Computed values

LDA run on RuNiCu₅Al [Pmm2] finished: density of states within about 0.2 eV of the Fermi level = 0.767 states/eV per atom
r2SCAN run on Ga₂SbPAs₂ [Imm2], same cell size and shape as Ga₂AlPAs₂ finished: density of states within about 0.2 eV of the Fermi level = 0.360 states/eV per atom